Calculated properties

Formula & Space group & Case & Functional & Remark & Result \\
\hline
triclinic Ca1 Na1 O9 P3 & P$\bar{1}$, triclinic & - & DFT (r2SCAN) & - & calculated least direct gap 6.42 eV \\
orthorhombic B3 Nb2 & Cmcm, orthorhombic & - & DFT (r2SCAN) & - & volume 10.1 Å³/atom \\
orthorhombic Ba1 Br5 Tl3 & P2$_{1}$2$_{1}$2$_{1}$, orthorhombic & - & r2SCAN+rVV10 & - & energy of formation -1.48 eV/atom \\
monoclinic Al2 Gd2 Li1 Zn1 & C2/m, monoclinic & - & DFT (r2SCAN) & - & net moment 0.00 μB/atom \\
K2HfS3 & C2/m & gap: HSE06, wavelength: 589, thickness: 500 & r2SCAN with independent particles and HSE06's gap, where absorption reaches 1 per μm & by direct transitions alone, 0.18 eV above the indirect gap & photon energy at which absorption reaches 1 per μm 3.62 eV \\
orthorhombic Ba1 Ga1 Zn1 & Pmma, orthorhombic & - & DFT (r2SCAN) & - & net moment 0.00 μB/atom \\
Ag2HgCl6 & I41/amd & - & r2SCAN+rVV10 & - & energy of formation -0.54 eV/atom \\
cubic O6 Ru1 Sr2 V1 & Fm$\bar{3}$m, cubic & - & DFT (r2SCAN) & - & net moment 0.10 μB/atom \\